Computed values

When V3(PO4)2 (space group Cmc21) is calculated with r²SCAN+U, the largest atomic moment is 2.24 μB, the magnetisation is 0.00 T and the lead of parallel spins over the best other order is -41 meV per magnetic atom. Measurements on AlMn (L1_0, P4/mmm) find a saturation magnetisation of 0.704 T (298 K). Measurements on AlMn (τ, P4/mmm) find an ordered moment of 1.94 μB (for Mn). We ran r2SCAN meta-GGA on triclinic AlMn (space group P-1, No. 2) and found that its largest atomic moment is 3.32 μB, its magnetisation is 0.00 T, its size of the spin polarisation at Fermi level is 0.00 % and its lead of parallel spins over the best other order is -35 meV per magnetic atom. When orthorhombic AcGdLuNO3 (space group Pnma, No. 62) is calculated with r2SCAN meta-GGA, the largest atomic moment is 6.86 μB, the magnetisation is 0.00 T and the lead of parallel spins over the best other order is -2 meV per magnetic atom. We ran r2SCAN meta-GGA on orthorhombic Al4Fe3N5 (space group C222, No. 21) and found that its largest atomic moment is 2.86 μB, its magnetisation is 0.00 T, its size of the spin polarisation at Fermi level is 0.00 % and its lead of parallel spins over the best other order is -17 meV per magnetic atom. We ran r2SCAN meta-GGA on hexagonal N4Na2Ta3 (space group P63/mmc, No. 194) (remark: the magnetic order is undecided) and found that its largest atomic moment is 0.12 μB, its magnetisation is 0.10 T and its size of the spin polarisation at Fermi level is 56 %. When tetragonal IrK3O4 (space group I4/mmm, No. 139) is calculated with r2SCAN meta-GGA (remark: the magnetic order is undecided), the largest atomic moment is 0.66 μB, the magnetisation is 0.17 T and the lead of parallel spins over the best other order is -0.2 meV per magnetic atom. When cubic BFe3Pt (space group Pm-3m, No. 221) is calculated with r2SCAN meta-GGA, the largest atomic moment is 2.68 μB, the magnetisation is 1.67 T, the size of the spin polarisation at Fermi level is 45 % and the lead of parallel spins over the best other order is 112 meV per magnetic atom. When monoclinic Ni2Se3Ta (space group P21/m, No. 11) is calculated with r²SCAN+rVV10 (remark: the magnetic order is undecided), the largest atomic moment is 0.23 μB, the magnetisation is 0.00 T, the size of the spin polarisation at Fermi level is 0.00 % and the lead of parallel spins over the best other order is -2 meV per magnetic atom. We ran r2SCAN meta-GGA on monoclinic Ag24Ca7CuF48 (space group Cm, No. 8) and found that its largest atomic moment is 0.72 μB, its magnetisation is 0.06 T, its size of the spin polarisation at Fermi level is 100 % and its lead of parallel spins over the best other order is -4.7 meV per magnetic atom. When hexagonal CsN36Si18Ti2W7 (space group P-6m2, No. 187) is calculated with r2SCAN meta-GGA, the largest atomic moment is 0.11 μB, the magnetisation is 0.01 T and the size of the spin polarisation at Fermi level is 26 %. When CsV14S4 (space group P4/mmm) is calculated with r2SCAN meta-GGA (remark: the magnetic order is undecided), the largest atomic moment is 0.93 μB, the magnetisation is 0.03 T and the size of the spin polarisation at Fermi level is 22 %. We ran r2SCAN meta-GGA on Ruddlesden–Popper O10Ru3Sr4 (space group Cmce, No. 64) (remark: the magnetic order is undecided) and found that its largest atomic moment is 1.19 μB, its magnetisation is 0.32 T, its size of the spin polarisation at Fermi level is 100 % and its lead of parallel spins over the best other order is 1 meV per magnetic atom.